Computed values

Compound  Case  Theory  Remark  ²H quadrupole coupling constant C_Q [MHz]  EFG tensor asymmetry
amorphous In-Zn-O with In:Zn = 2:1  H atom (neighbours In at 1.73 Å (which has 5 O), Zn at 1.82 Å (3 O), In at 2.11 Å (6 O); nearest O at 2.25 and 2.39 Å) at interstitial H (charge -1; as H on metal; nearest metals In at 1.7 Å, Zn at 1.8 Å, In at 2.1 Å, In at 3.3 Å and In at 3.4 Å)  HSE06 on r²SCAN geometries  such values missed their lab check, which had only other elements; a learned potential made the glass; usually not the lowest form at this charge  0.063  0.79
amorphous Ga-Zn-O with Ga:Zn = 2:1  H atom (neighbours Ga at 1.52 Å (which has 3 O); nearest O at 2.54 and 2.80 Å) at an O vacancy holding one H (charge -1; as H on metal; the missing O was bonded to 3 Ga; nearest metals Ga at 1.6 Å, Ga at 1.7 Å, Ga at 2.2 Å, Zn at 3.3 Å and Ga at 3.5 Å)  LAK on r²SCAN geometries  such values missed their lab check, which had only other elements; a learned potential made the glass; metals trap two of the electrons  0.089  0.02
amorphous In-Ga-O with In:Ga = 1:5  H atom (of a hydroxyl; nearest O at 0.969 and 2.23 Å; its O has Ga at 1.95 Å (which has 5 O), In at 2.20 Å (6 O)) at interstitial H (charge -1; as a hydroxyl; nearest metals Ga at 2.5 Å, In at 2.7 Å, Ga at 2.7 Å, Ga at 2.9 Å and Ga at 2.9 Å)  HSE06 on r²SCAN geometries  such values missed their lab check, which had only other elements; a learned potential made the glass; metals trap two of the electrons, and in HSE06 such forms are almost never as stable as charge +1  0.282  0.08
amorphous In-Ga-O with In:Ga = 1:2  H atom (of a hydroxyl; nearest O at 0.985 and 1.82 Å; its O has Ga at 1.95 Å (which has 5 O), In at 2.21 Å (5 O)) at interstitial H (charge -1; as a hydroxyl; nearest metals Ga at 2.4 Å, Ga at 2.6 Å, In at 2.6 Å, Ga at 2.7 Å and In at 3.0 Å)  LAK on r²SCAN geometries  such values missed their lab check, which had only other elements; a learned potential made the glass; metals trap two of the electrons, and in HSE06 such forms are almost never as stable as charge +1  0.229  0.05
amorphous indium gallium zinc oxide with an atomic ratio of In:Ga:Zn = 2:1:3  H atom (neighbours In at 1.90 Å (which has 5 O), In at 1.93 Å (5 O); nearest O at 2.66 and 2.70 Å) at an O vacancy holding two H (charge 0; as two H on metals; the missing O was bonded to 2 In and 2 Zn; nearest metals In at 2.2 Å, In at 2.2 Å, Zn at 2.4 Å, Zn at 3.1 Å and Zn at 3.1 Å)  LAK on r²SCAN geometries  such values missed their lab check, which had only other elements; a learned potential made the glass  0.039  0.74
amorphous In-Ga-O with In:Ga = 2:1  H atom (of a hydroxyl; nearest O at 1.026 and 1.51 Å; its O has Ga at 1.86 Å (which has 5 O), In at 2.16 Å (5 O)) at interstitial H (charge +1; as a hydroxyl; nearest metals In at 2.3 Å, Ga at 2.4 Å, Ga at 2.7 Å, In at 3.0 Å and In at 3.2 Å)  DFT (r2SCAN)  such values missed their lab check, which had only other elements; a learned potential made the glass  0.143  0.12
amorphous indium gallium zinc oxide with an atomic ratio of In:Ga:Zn = 10:1:1  H atom (neighbours In at 1.74 Å (which has 4 O), Zn at 2.19 Å (4 O); nearest O at 2.75 and 2.76 Å) at interstitial H (charge -1; as H on metal; nearest metals In at 1.7 Å, Zn at 2.2 Å, Ga at 3.0 Å, In at 3.1 Å and In at 3.5 Å)  DFT (r2SCAN)  such values missed their lab check, which had only other elements; a learned potential made the glass; usually not the lowest form at this charge; includes a lasting rearrangement of the glass  0.063  0.04
amorphous indium gallium zinc oxide with an atomic ratio of In:Ga:Zn = 1:4:1  H atom (neighbours Ga at 1.54 Å (which has 3 O); nearest O at 2.31 and 2.63 Å) at an O vacancy with one H 2.0 Å away (charge -1; as H on metal; the missing O was bonded to 1 In and 2 Ga; the metals nearest to the vacant site are Ga at 1.5 Å, In at 1.6 Å, Ga at 2.3 Å, Ga at 3.3 Å and Zn at 3.6 Å)  LAK on r²SCAN geometries  such values missed their lab check, which had only other elements; a learned potential made the glass; metals trap two of the electrons, and in HSE06 such forms are almost never as stable as charge +1  0.083  0.08